First-principles data

At the MACE-MPA-0 (machine-learned potential) level, the (100) surface of Y4BiTe3 (I4/mmm) (15.3 Å film) shows an E_surf of 0.3 J/m2.
At the optPBE-vdW level, the (100) surface of LuHOSe (P21/m) (15.2 Å film) (remark: doubtful: it includes the strain energy of another functional's geometry) shows an E_surf of 0.6 J/m2.
According to PBEsol, the (110) surface of NiAu3 (P4/mmm) (8.2 Å film) has an E_surf of 1.5 J/m2.
At the PBEsol level, the (110) surface of Rh3CoGa4 (P4/mmm) (10.5 Å film) shows an E_surf of 1.5 J/m2.
According to SevenNet-l3i5 (machine-learned potential), the (110) surface of In3Te (P4/mmm) (8.3 Å film) has an E_surf of 0.2 J/m2.
At the PET-MAD-S 1.6 (machine-learned potential) level, the (11-20) surface of ScPdSi (P-6m2) (4.2 Å film) shows an E_surf of 1.8 J/m2.
At the HISS level, the (010) surface of Ti2HgBr4 (C2/m) (5.2 Å film) (remark: doubtful: it includes the strain energy of another functional's geometry) shows an E_surf of 0.1 J/m2.
At the MS-B86bl level, the (110) surface of V3W3N4 (P4mm) (4.1 Å film) (remark: doubtful: it includes the strain energy of another functional's geometry) shows an E_surf of 1.4 J/m2.
According to r2SCAN, the (100) surface of CsAuH3 (I4/mmm) (12.5 Å film) has an E_surf of 0.2 J/m2.
According to PBEsol, the (100) surface of KGdTe4 (P4/nbm) (6.7 Å film) has an E_surf of 0.4 J/m2.
According to PET-OMat-S (machine-learned potential), the (10-11) surface of Sc4IrCo2 (R-3m) (11.2 Å film) has an E_surf of 1.4 J/m2.
At the HSEsol level, the (001) surface of Pd8InGa2 (Immm) (12.1 Å film) (remark: doubtful: it includes the strain energy of another functional's geometry) shows an E_surf of 1.6 J/m2.
According to vdW-DF-C09, the (100) surface of LaCoPO (P4/nmm) (7.8 Å film) (remark: doubtful: it includes the strain energy of another functional's geometry) has an E_surf of 1.4 J/m2.
At the HSE06 level, the (010) surface of LaO2 (Amm2) (5.6 Å film) shows an E_surf of 1.1 J/m2.
According to r²SCAN+SOC, the (0001) surface of ZrCu3 (P63/mmc) (8.4 Å film) (remark: doubtful: it includes the strain energy of another functional's geometry) has an E_surf of 1.9 J/m2.
At the vdW-DF-cx level, the (100) surface of Ca3Ag2 (P4/mbm) (8.0 Å film) (remark: doubtful: it includes the strain energy of another functional's geometry) shows an E_surf of 0.8 J/m2.
At the r²SCAN+SOC level, the (001) surface of PtPd8Sn2 (Immm) (5.9 Å film) (remark: doubtful: it includes the strain energy of another functional's geometry) shows an E_surf of 1.4 J/m2.
According to MACE-MPA-0 (machine-learned potential), the (110) surface of Zr2TiNbN4 (P4mm) (8.9 Å film) has an E_surf of 1.2 J/m2.
According to r2SCAN, the (10-10) surface of MgCu5 (R32) (3.9 Å film) has an E_surf of 1.5 J/m2.
According to r2SCAN, the (110) surface of RuPt5 (P4/mmm) (3.9 Å film) has an E_surf of 2.2 J/m2.
According to GAM, the (11-20) surface of KZnSb (P63/mmc) (6.7 Å film) (remark: doubtful: it includes the strain energy of another functional's geometry) has an E_surf of 0.3 J/m2.
According to PBEsol, the (10-10) surface of rhombohedral NaN3 (6.3 Å film) has an E_surf of 0.3 J/m2.
At the r2SCAN level, the (100) surface of Rh5Ge2Si (Pbam) (5.4 Å film) shows an E_surf of 1.7 J/m2.
According to r2SCAN, the (010) surface of RbH2OF (Pnma) (8.3 Å film) (remark: doubtful: it includes the strain energy of another functional's geometry) has an E_surf of 0.3 J/m2.
According to r²SCAN+rVV10, the (110) surface of RhCu5 (P4/mmm) (3.7 Å film) has an E_surf of 2.2 J/m2.
According to r2SCAN, the (101) surface of VW (P4/nmm) (8.2 Å film) has an E_surf of 3.3 J/m2.
According to vdW-DF3-opt1, the (100) surface of RbK2I3 (Immm) (10.0 Å film) has an E_surf of 0.3 J/m2.
According to HSE06, the (110) surface of TiTa2Ru4Al (P4/mmm) (4.4 Å film) (remark: doubtful: it includes the strain energy of another functional's geometry) has an E_surf of 2.6 J/m2.
At the HSE06 level, the (100) surface of Al3AsSb2 (I-4m2) (4.3 Å film) shows an E_surf of 0.5 J/m2.
At the PBEsol level, the (0001) surface of Cu3In2 (P-3m1) (10.8 Å film) shows an E_surf of 1.0 J/m2.
At the optPBE-vdW level, the (110) surface of B1 CeN (3.5 Å film) shows an E_surf of 1.3 J/m2.
According to r2SCAN, the (110) surface of Mg5Ag4Cu (P4/mmm) (9.1 Å film) has an E_surf of 1.0 J/m2.